Calculations on HNEt2 adsorbed on bare NiAl(110) (coverage 1.08 per nm², intact) with vdW-DF2 yield a length of the shortest adsorbate-to-surface N-Al bond of 2.20 Å. Calculations on N2H4 on clean α-Al2O3(0001) (coverage 0.73 per nm², intact) with r²SCAN+rVV10 yield a length of the shortest adsorbate-to-surface N-Al bond of 1.96 Å, a largest change in d(N–N) from the free to the adsorbed molecule of 0.041 Å and a largest change in N-H bond length on adsorption of 0.012 Å.